TiTa5C4 [C2/m] was studied in r²SCAN, where its G equals 136 GPa and its Young modulus equals 348 GPa.
Within r2SCAN+rVV10, cadmium dolomite (MgCd(CO3)2) is found to have a G of 53 GPa and a Young modulus of 139 GPa.
Within r2SCAN+U, TiSnO4 [Cmmm] is found to have a G of 109 GPa and a Young modulus of 281 GPa.
Within GGA-PBEsol, Ti8Nb [P6/mmm] is found to have a G of 44 GPa and a Young modulus of 118 GPa.
Mg4MnTe4Se [I-4] was studied in r2SCAN+rVV10, where its G equals 14 GPa and its Young modulus equals 37 GPa.
Within r²SCAN, Y4ThN5 [I4/mmm] is found to have a G of 114 GPa and a Young modulus of 280 GPa.
Within r²SCAN, Sc4HfN4 [R-3m] is found to have a G of 97 GPa and a Young modulus of 242 GPa.
Within r²SCAN, Mg4Te3S [Pmm2] is found to have a G of 15 GPa and a Young modulus of 41 GPa.
Within r²SCAN, La2Zr2O7 [Fd-3m] is found to have a G of 89 GPa and a Young modulus of 228 GPa. Experiment gives it a shear modulus of 94.2 GPa (pyrochlore, ceramic, 298 K, fully dense value, ultrasonic pulse-echo) and a Young's modulus of 238.8 GPa (pyrochlore, ceramic, 298 K, fully dense value, ultrasonic pulse-echo).
Fe2Ni7 [P-31m] was studied in r²SCAN, where its G equals 90 GPa and its Young modulus equals 236 GPa.
Hg3Te2Br2 [I213] was studied in r2SCAN+rVV10, where its G equals 6 GPa and its Young modulus equals 17 GPa.
Pd4Te [Fdd2] was studied in r²SCAN, where its G equals 22 GPa and its Young modulus equals 62 GPa.
Within r²SCAN, Nb5Si2As [I4/mcm] is found to have a G of 121 GPa and a Young modulus of 303 GPa.
PtAlO4 [I41md] was studied in r²SCAN, where its G equals 115 GPa and its Young modulus equals 299 GPa.
Within r²SCAN, SrPd4P2 [P42/mnm] is found to have a G of 43 GPa and a Young modulus of 115 GPa.
BaGdZn2Ge2 [P63/mmc] was studied in r²SCAN, where its G equals 45 GPa and its Young modulus equals 110 GPa.
hexagonal WN [P-6m2] was studied in r²SCAN, where its G equals 175 GPa and its Young modulus equals 459 GPa. Measurements on WN (phase not stated) find a Young's modulus of 390 GPa (single crystal).
Within r²SCAN, InCr(BO3)2 [R-3] is found to have a G of 97 GPa and a Young modulus of 248 GPa.
Y6IrCd5 [Immm] was studied in r²SCAN, where its G equals 31 GPa and its Young modulus equals 81 GPa.
Within r²SCAN, Hf5CrSb2 [I4/mcm] is found to have a G of 65 GPa and a Young modulus of 165 GPa.
Zr4BN3 [Pm-3m] was studied in r²SCAN, where its G equals 160 GPa and its Young modulus equals 390 GPa.
Within r2SCAN+rVV10, rock-salt YAs [Fm-3m] is found to have a G of 59 GPa and a Young modulus of 143 GPa.
Within r2SCAN+U, Fe4Ti2O9 [P1] is found to have a G of 63 GPa and a Young modulus of 170 GPa.
Within r²SCAN, GdSnTe [P4/nmm] is found to have a G of 35 GPa and a Young modulus of 86 GPa.
CuHg2GaS4 [I-4] was studied in r2SCAN+rVV10, where its G equals 23 GPa and its Young modulus equals 62 GPa.
FeBi2 [I4/mcm] was studied in r²SCAN, where its G equals 19 GPa and its Young modulus equals 52 GPa.
Within r2SCAN+U, Ni34Re3O40 [I4/mmm] is found to have a G of 91 GPa and a Young modulus of 236 GPa.
Within r²SCAN, CdZn4Se5 [I-4m2] is found to have a G of 26 GPa and a Young modulus of 68 GPa.
La2Sb [I4/mmm] was studied in r2SCAN+rVV10, where its G equals 31 GPa and its Young modulus equals 78 GPa.
Within r2SCAN+U, alpha-FeF3 is found to have a G of 37 GPa and a Young modulus of 75 GPa.
Within r²SCAN, BaMgTe2 [Pnma] is found to have a G of 17 GPa and a Young modulus of 42 GPa.
FeAsTe [P21/c] was studied in r2SCAN+rVV10, where its G equals 102 GPa and its Young modulus equals 240 GPa.